Crystal & Symmetry & Theory & Result \\
\hline
orthorhombic Ti$_{2}$Te & Cmcm & r2SCAN meta-GGA & mean interband ε″ (800–2500 nm) 35 \\
hexagonal Zr$_{3}$Ta$_{2}$Ga$_{3}$ & P6$_{3}$/mcm & r2SCAN meta-GGA & abs(C$_{Q}$) for Ta 1088 MHz; highest NQR transition frequency for Ta 233 MHz; Ga-site V$_{zz}$ 4.91 ×10²¹ V/m²; EFG asymmetry parameter η at the Ga site 0.30; abs(C$_{Q}$) for Ga 20.3 MHz; highest NQR transition frequency for Ga 10.3 MHz \\